gas-phase reaction Sc(OtBu)3 → Sc(OH)(OtBu)2 + Me2C=CH2
functional: ωB97M(2)//PBE0-D3(BJ)
remark: not checked against measurements
reaction enthalpy at 298 K: 72.0 kJ/mol

Ru(0001) with 1.0 Cl/nm² on the terrace, etch step *RuO + *Cl → RuOCl(g) (the Ru is an adatom, and takes Cl from the terrace), A = 1.01 nm² per surface cell
functional: r2SCAN+rVV10
remark: not checked against measurements; a higher saddle may lie on the way
activation barrier: 0.48 eV
reverse barrier (from the adsorbed products): 0.47 eV

reaction Ga(NCO)₃(g) + e⁻ → Ga(NCO)₂(g) + NCO⁻(g)
functional: B2GP-PLYP-D3(BJ)//ωB97X-D3(BJ)
remark: not checked against measurements
thermochemical threshold energy at 0 K: 0.76 eV

isolated neutral I–Cs diatomic system, lowest-lying state found, unrestricted orbitals
functional: scalar-relativistic r2SCAN
net number of unpaired spins (0.35 Å apart): 2
net number of unpaired spins (0.4 Å apart): 2
net number of unpaired spins (0.45 Å apart): 2
net number of unpaired spins (0.5 Å apart): 2
net number of unpaired spins (0.7 Å apart): 0.00
net number of unpaired spins (0.8 Å apart): 4

bare molybdenum(110), reaction MoOCl4 → MoOCl3* + Cl* at a full inhibitor layer of 3-hexyne (bound by hexyne → C6H9* + ½ H2; 3.3 per nm²), less one molecule per cell,, slab cell with a surface area of 1.54 nm²
functional: optB88-vdW//r2SCAN+rVV10
remark: not checked against measurements; other bonds change too
reaction energy (from the separated reactants to the adsorbed products): -5.33 eV

diamond cubic Si, Nb at an interstitial site (Nbᵢ), total magnetization (μB): 3 for q = +2, 2 for q = +1
functional: DD-r2SCAN + one-dimensional multiphonon theory with HSE06 coupling
remark: such values missed their lab check badly, and real capture can be far faster
direct multiphonon capture cross-section at 300 K (hole capture at charge +1): 1.3e-17 cm²

wurtzite GaN, Ge-N pair (Ge_Ga–Nᵢ), charge 0, Cs symmetry, local vibrational mode: the highest of 5, mainly a stretch of N-N
functional: r2SCAN
share of the mode's kinetic energy (on an N 1.43 Å from the defect's N): 0.56
share of the mode's kinetic energy (on the defect's N): 0.42
angle of the motion from the c axis (for the defect's N): 49 degrees

alpha-Al2O3 [R-3c], Hf migration by the vacancy mechanism, path: the lowest for long-range travel within one plane, on Al's site, paired with a vacancy of Al, charge -2
functional: HSE06
remark: not checked against measurements
migration barrier: 2.55 eV
migration volume (positive if pressure raises the barrier): 4.5 Å³
slope of the migration barrier with tensile biaxial strain in the (001) plane: -227 meV/%
slope of the migration barrier with tensile strain under uniaxial stress along [100] (minimum over orientations): -170 meV/%
slope of the migration barrier with tensile strain under uniaxial stress along [100] (maximum over orientations): 8 meV/%

dissociation of adsorbed CC(O)CC(CF₃)O into CC(O)CC(CF₂)O* and F* on Al-terminated θ-CuAl₂(001)
functional: r2SCAN+rVV10//rev-vdW-DF2
remark: the same calculation in rev-vdW-DF2 missed its lab check; the surface itself rearranges
activation barrier from the adsorbed reactant: 0.22 eV

Pca2_1 ZrO₂ (011) slab in vacuum (8 cation layers), top and bottom surfaces each with 1 adsorbed NH₃ per 38 Å² cell, polar direction c
functional: r2SCAN+rVV10
remark: not checked against measurements; it may have no barrier to the lower form; only metastable
change from the bulk in the spacing between cation layers 7 and 8 (counted from the polarization's positive face): -11.2 %

product adduct in the gas-phase ligand-exchange reaction of MoOCl₃ with AlI₃ to give MoOCl₂I and AlClI₂, S = 1/2
functional: PW6B95-D3(BJ)//ωB97X-D3(BJ)
remark: not checked against measurements
enthalpy at 298 K relative to the separated reactants: -138.6 kJ/mol

a-InGaZnO (In:Ga:Zn = 3:1:1), Ga atom (bonded to 5 O; 3.88 Å from the defect) at an O vacancy (charge 0; the missing O was bonded to 2 In and 1 Zn; nearest metals In at 2.0 Å, Zn at 2.1 Å, In at 2.6 Å, In at 2.7 Å and Ga at 3.4 Å)
functional: r2SCAN
remark: such values missed their lab check; a learned potential made the glass; it may ionize in a larger cell
quadrupole coupling C_Q of ⁷¹Ga: 14.7 MHz
field-gradient asymmetry η: 0.44